First-principles data

1. substrate-free ultrathin film of anatase-type TiO2 (parent space group I41/amd, (101) orientation, 6 cation layers), 2×1 cell, bare, doped with 1 N for O and 1 F for O per 39 Å² cell, dopants in the outermost cation layer: one-shot HSE06 on r2SCAN+rVV10 orbitals and geometries (remark: the same calculation in r2SCAN+rVV10 missed its lab check) energy change on dopant segregation from the middle of the slab (negative if energetically preferred) -0.381 eV per N
2. freestanding ZrO2 membrane with (-111) faces and 6 cation layers, derived from the monoclinic P21/c polymorph, bare, doped with 2 N for O and 1 O vacancy per 44 Å² cell, dopants in the second cation layer: r2SCAN+rVV10 (remark: this method missed its lab check; includes a move of the O vacancy to the surface) energy change on dopant segregation from the middle of the slab (negative if energetically preferred) -0.496 eV per N